According to r2SCAN+rVV10, TlSn4S8 (space group C2/m) has a total magnetic moment per atom of 0.00 μB/atom.

At the r2SCAN level, SrIrAs2 (space group Cmcm) shows a total magnetic moment per atom of 0.00 μB/atom.

According to r2SCAN, Ti2PtN (space group Cmcm) has a total magnetic moment per atom of 0.00 μB/atom.

At the PBEsol level, TiVPbC (space group P-3m1) shows a total magnetic moment per atom of 0.00 μB/atom.

According to PBEsol, V12Ge3Sb (space group Pmmm) has a total magnetic moment per atom of 0.00 μB/atom.

At the r2SCAN level, Ge2Se3 (space group R-3m) shows a total magnetic moment per atom of 0.00 μB/atom.

According to r2SCAN, Mg2V4O9 (space group C2/c) has a total magnetic moment per atom of 0.00 μB/atom.

At the r2SCAN level, ScAg2 (space group I4/mmm) shows a total magnetic moment per atom of 0.00 μB/atom.

At the r2SCAN+rVV10 level, SnSeS (space group P21/c) shows a total magnetic moment per atom of 0.00 μB/atom.

According to r2SCAN+rVV10, Ge2MoO5 (space group P21/c) has a total magnetic moment per atom of 0.00 μB/atom.

At the r2SCAN level, YMoC2 (space group Pnma) shows a total magnetic moment per atom of 0.00 μB/atom.

At the r2SCAN+U level, Cu5MgO8 (space group I-4m2) shows a total magnetic moment per atom of 0.00 μB/atom.

At the r2SCAN level, KPd2Pb2 (space group I4/mmm) shows a total magnetic moment per atom of 0.00 μB/atom.

At the r2SCAN+rVV10 level, InSbTe3 (space group Cmc21) shows a total magnetic moment per atom of 0.00 μB/atom.

According to r2SCAN, CaMg2F6 (space group P-31m) has a total magnetic moment per atom of 0.00 μB/atom.

According to r2SCAN, SrNiAl4 (space group Pmma) has a total magnetic moment per atom of 0.00 μB/atom.

At the r2SCAN level, VW3 (space group Fm-3m) shows a total magnetic moment per atom of 0.00 μB/atom.

According to r2SCAN, MgZnPtO4 (space group Imma) has a total magnetic moment per atom of 0.00 μB/atom.

At the r2SCAN+rVV10 level, Cs2Sn2O3 (space group Pnma) shows a total magnetic moment per atom of 0.00 μB/atom.

At the r2SCAN+rVV10 level, CaAgBi (space group P63mc) shows a total magnetic moment per atom of 0.00 μB/atom.

According to r2SCAN, YHg3 (space group P63/mmc) has a total magnetic moment per atom of 0.00 μB/atom.

At the r2SCAN level, Ni2Ga3 (space group P-3m1) shows a total magnetic moment per atom of 0.00 μB/atom.

According to r2SCAN, Fe5Ga3Ge2 (space group C2/m) has a total magnetic moment per atom of 0.00 μB/atom.

According to r2SCAN, Hf5N2 (space group C2/c) has a total magnetic moment per atom of 0.00 μB/atom.

At the r2SCAN level, Pr3ZrSb5 (space group P63/mcm) (remark: 4f moments left out) shows a total magnetic moment per atom of 0.00 μB/atom.

At the r2SCAN+rVV10 level, Sc5Se6 (space group C2/m) shows a total magnetic moment per atom of 0.00 μB/atom.

According to r2SCAN, Hf6C (space group P-3m1) has a total magnetic moment per atom of 0.00 μB/atom.

According to r2SCAN, Y3Te4 (space group Cmmm) has a total magnetic moment per atom of 0.00 μB/atom.

According to r2SCAN, Ce5Nb2O12 (space group C2/m) (remark: the magnetic order is undecided) has a total magnetic moment per atom of 0.21 μB/atom.

According to r2SCAN, LaRhGa4Ge2 (space group P4/mmm) has a total magnetic moment per atom of 0.00 μB/atom.

According to r2SCAN, ZrNb2O6 (space group P42/mnm) has a total magnetic moment per atom of 0.00 μB/atom.

According to r2SCAN+U, WMo2O6 (space group P42/mnm) has a total magnetic moment per atom of 0.00 μB/atom.